1. Hf substituted for one Si atom in the top plane of the Si-terminated C49-TiSi₂(021) surface, lattice parameters a < c < b: rev-vdW-DF2 (remark: the real surface would probably be partly covered by its own adatoms; metastable, as the impurity lies lower away from the site) height h of Hf above the top atoms of the bare surface 0.36 angstrom, Hf displacement from the ideal lattice site 0.56 angstrom, r(Hf–nearest Si) 2.62 angstrom, r(Hf–nearest Ti) 2.80 angstrom, net charge on hafnium (Bader partitioning) 0.60 e, maximum host-atom displacement 0.20 angstrom